DFT results

| Formula | Symmetry | Method | Result |
|---|---|---|---|
| Ca₂Co₂GeC | Immm, orthorhombic | r²SCAN | average Bader volume per Ca atom 14.1 Å³; average Bader volume per Co atom 18.2 Å³; average Bader volume per Ge atom 25.0 Å³; average Bader volume per C atom 15.5 Å³ |
| Sr₇Mn₄O₁₂ | P2₁/c, monoclinic | HSE06 | calculated minimum vertical gap between the valence and conduction bands 2.90 eV |
| SrMg₂Sn₂ | P2₁/m, monoclinic | r²SCAN | absorption cross section per unit volume of a small sphere in water from 400 to 700 nm 9.6 μm²/μm³; absorption cross section per unit volume of a small sphere in water from 700 to 1350 nm 4.9 μm²/μm³ |
| Sr₃In₃Al₂ | Cmcm, orthorhombic | r²SCAN | average Bader volume per Sr atom 22.0 Å³; average Bader volume per In atom 39.2 Å³; average Bader volume per Al atom 26.2 Å³ |